RuCp2 adsorbed on Ru(10-15) precovered with 8.9 CO per nm², 1.69 nm² cell / rev-vdW-DF2 (remark: an adsorbate's ring lies on the surface, and has nearly left its metal) / shortest Ru_ads–Ru_surf distance 2.52 angstrom / minimum bond length from adsorbed-species carbon to surface ruthenium 2.17 angstrom / longest Ru–C bond in the adsorbed species 2.30 angstrom / d(Ru–H) in the adsorbate 2.00 angstrom / maximum C-C bond length within the adsorbate 1.48 angstrom